Calculated properties

We ran hybrid DFT (HSE06) on an ordered Cs0.5Rb0.5LaO2(11-20) slab (space group P-6m2) (thickness t = 9.3 Å) and found that its ⟨d_NN⟩ is 2.452 Å, its extent of the slab's atomic coordinates along the surface normal is 9.270 Å and its shortest interatomic distance is 2.253 Å. We ran DFT (r2SCAN) on a Sc2Hf2Co3(0001) slab (space group R-3m) (thickness t = 14.0 Å) and found that its ⟨d_NN⟩ is 2.571 Å, its extent of the slab's atomic coordinates along the surface normal is 12.15 Å and its shortest interatomic distance is 2.496 Å. We ran DFT (r2SCAN) on a SnHg3Se4(100) slab (space group I-42m) (thickness t = 15.7 Å) and found that its ⟨d_NN⟩ is 2.589 Å, its extent of the slab's atomic coordinates along the surface normal is 15.04 Å and its shortest interatomic distance is 2.461 Å. When a Mg3RhCu2(10-10) slab (space group P-3m1) (thickness t = 11.4 Å) is calculated with DFT (r2SCAN), the ⟨d_NN⟩ is 2.598 Å, the extent of the slab's atomic coordinates along the surface normal is 10.08 Å and the shortest interatomic distance is 2.461 Å. We ran DFT (PBEsol) on a (010)-oriented film of Sc2ZrNiAu2Al3 (film thickness ca. 12 Å, Miller–Bravais indices {10-10} in the hexagonal parent, Cu substitution at the outermost Au positions) and found that its ⟨d_NN⟩ is 2.591 Å, its thickness d from the bottommost to the topmost atom is 10.76 Å and its distance from a substituted site to the nearest host atom in the film is 2.626 Å. We ran DFT (r2SCAN) on a BaMg2PtAu(100) slab (space group I4mm) (thickness t = 6.6 Å) and found that its ⟨d_NN⟩ is 2.805 Å, its extent of the slab's atomic coordinates along the surface normal is 4.405 Å and its shortest interatomic distance is 2.605 Å. We ran HSE06+D3 on a freestanding sheet of Ga2S3 (space group Cmc2_1) (layer number N = 1) and found that its ⟨d_NN⟩ is 2.284 Å, its thickness d from the bottommost to the topmost atom is 6.807 Å, its unit-cell edge length a is 3.621 Å and its b-axis length is 5.923 Å. When a Pb2CdSe2Te(010) slab (space group Immm) (thickness t = 12.1 Å) is calculated with DFT (r2SCAN), the ⟨d_NN⟩ is 2.862 Å, the extent of the slab's atomic coordinates along the surface normal is 9.934 Å and the shortest interatomic distance is 2.797 Å. When the (010) surface of In2AlBSb4 (space group Cm) (8.6 Å film) is calculated with DFT (r2SCAN), the ⟨d_NN⟩ is 2.509 Å, the extent of the slab's atomic coordinates along the surface normal is 7.806 Å and the shortest interatomic distance is 2.254 Å. We ran DFT (r2SCAN) on the (10-10) surface of IrNi (space group R-3m) (5.3 Å film) and found that its ⟨d_NN⟩ is 2.482 Å, its extent of the slab's atomic coordinates along the surface normal is 4.423 Å and its shortest interatomic distance is 2.436 Å. We ran DFT (r2SCAN) on the (001) surface of Zr2Si (space group I4/mmm) (7.6 Å film) and found that its ⟨d_NN⟩ is 2.787 Å, its extent of the slab's atomic coordinates along the surface normal is 5.130 Å and its shortest interatomic distance is 2.766 Å. When an Y2AuAg3(110) slab (space group P4mm) (thickness t = 7.8 Å) is calculated with DFT (r2SCAN), the ⟨d_NN⟩ is 2.935 Å, the extent of the slab's atomic coordinates along the surface normal is 5.465 Å and the shortest interatomic distance is 2.903 Å. We ran DFT (r2SCAN) on a Ti4Ni2P3(010) slab (space group Amm2) (thickness t = 16.1 Å) and found that its ⟨d_NN⟩ is 2.372 Å, its extent of the slab's atomic coordinates along the surface normal is 14.90 Å and its shortest interatomic distance is 2.211 Å. When a sheet of In2PbF4 (space group I4/mmm) (2 layers) is calculated with r2SCAN+rVV10, the ⟨d_NN⟩ is 2.461 Å, the thickness d from the bottommost to the topmost atom is 13.71 Å and the mean interlayer d-spacing is 7.886 Å. We ran DFT (r2SCAN) on a HgBi2(11-20) slab (space group P-3m1) (thickness t = 9.0 Å) and found that its ⟨d_NN⟩ is 2.914 Å, its extent of the slab's atomic coordinates along the surface normal is 7.180 Å and its shortest interatomic distance is 2.859 Å. When the (11-20) surface of SrAgIn2 (space group R-3m) (4.7 Å film) is calculated with DFT (r2SCAN), the ⟨d_NN⟩ is 2.983 Å, the extent of the slab's atomic coordinates along the surface normal is 2.579 Å and the shortest interatomic distance is 2.813 Å. We ran DFT (r2SCAN) on a stannite Cu2CdGeSe4(100) slab (space group I-42m) (thickness t = 14.3 Å) and found that its ⟨d_NN⟩ is 2.387 Å, its extent of the slab's atomic coordinates along the surface normal is 14.57 Å and its shortest interatomic distance is 2.248 Å. When a CoAg3Al3(11-20) slab (space group R3m) (thickness t = 7.1 Å) is calculated with DFT (r2SCAN) (remark: doubtful: the cells may differ in a second way, such as a distortion that only some of them made, so their differences needn't come from the stated change), the ⟨d_NN⟩ is 2.554 Å. When a Hf2CN4(11-20) slab (space group P-3m1) (thickness t = 8.8 Å) is calculated with hybrid DFT (HSE06), the ⟨d_NN⟩ is 1.698 Å, the extent of the slab's atomic coordinates along the surface normal is 7.741 Å and the shortest interatomic distance is 1.222 Å. We ran DFT (PBEsol) on a (010) film of Fe2Zr3Si4 (about 8 Å thick (on the ordered crystal's own axes), with Mn for the outermost Fe) and found that its ⟨d_NN⟩ is 2.426 Å, its thickness d from the bottommost to the topmost atom is 6.235 Å and its distance from a substituted site to the nearest host atom in the film is 2.349 Å. When a ScAgZn2(110) slab (space group F-43m) (thickness t = 9.0 Å) is calculated with DFT (r2SCAN), the ⟨d_NN⟩ is 2.729 Å, the extent of the slab's atomic coordinates along the surface normal is 7.447 Å and the shortest interatomic distance is 2.689 Å. We ran DFT (r2SCAN) on a La3Pt2NiZnSn2(010) slab (space group Amm2) (thickness t = 19.4 Å) and found that its ⟨d_NN⟩ is 2.829 Å, its extent of the slab's atomic coordinates along the surface normal is 17.94 Å and its shortest interatomic distance is 2.672 Å. We ran DFT (r2SCAN) on the (110) surface of LuZn2 (space group Imma) (7.3 Å film) and found that its ⟨d_NN⟩ is 2.632 Å, its extent of the slab's atomic coordinates along the surface normal is 6.479 Å and its shortest interatomic distance is 2.501 Å. We ran DFT (r2SCAN) on a ZrGaSe(100) slab (space group P4/nmm) (thickness t = 9.1 Å) and found that its ⟨d_NN⟩ is 2.655 Å, its extent of the slab's atomic coordinates along the surface normal is 7.751 Å and its shortest interatomic distance is 2.534 Å.